First-principles data

Formula & System & Method & Remark & Fermi contact term for ⁶⁹Ga [MHz] & Dipolar hyperfine coupling T(⁶⁹Ga) (A∥ = A_iso + 2T) [MHz] \\
\hline
GaN & Ga_N, charge +2, spin 1, about C3v symmetry, nucleus: Ga with 3 N at 1.90 to 1.92 Å and 1 Ga at 2.37 Å, 2.37 Å from the atom with the most spin, mean of 3 alike & DD-PBE0 on HSE06 geometries & the isotropic part lacks core polarization & 111 & 32.1 \\